{"compound": "(010) KCO2H surface", "space_group": "No. 63", "system": "10.2 Å film", "method": "BLYP", "E_vac − E_CBM [eV]": 2.02}